| Formula | Space group | Case | Theory | Remark | Result |
|---|---|---|---|---|---|
| Pd₂AuSn₂ intermetallic | No. 156 | at 3 GPa | DFT (PBEsol) | without LO-TO splitting | maximum zone-center phonon frequency (no LO-TO splitting) 217 cm-1 |
| ordered Na₀.₅K₀.₅F | No. 166 | - | PET-MAD-S 1.6 (machine-learned potential) | - | cell volume per atom 15.3 Å3/atom |
| Ir₂CoAl₃ intermetallic | No. 123 | - | DFT (PBEsol) | - | net magnetization 0.05 μB per atom |
| FeIr3 | Fmmm | - | MACE-MPA-0 (machine-learned potential) | - | cell volume per atom 14.0 Å3/atom |
| HRhS₂ | No. 31 | (010) in-plane biaxial strain of +2% | vdW-DF-cx | - | cell volume per atom 15.8 Å3/atom |
| NbMo₃ intermetallic | No. 131 | - | hybrid DFT (HSE06) | - | density of electronic states g(E) within roughly 0.2 eV on either side of the Fermi level 0.583 states/eV per atom |
| AgIn₂BiI₆ (silver indium bismuth iodide) | No. 146 | - | hybrid DFT (HSE06) | - | volumetric mass density 5.118 g/cc; average distance from each atom to its closest neighbor 3.121 Å; a-axis lattice constant 8.364 Å; lattice parameter c 21.02 Å; average distance from the Ag site to its 6 nearest neighbors 3.072 Å |
| CaSn₃Te₄ (calcium tin telluride) | No. 221 | - | DFT (LDA) | - | Debye temperature derived from elastic moduli 222.7 K |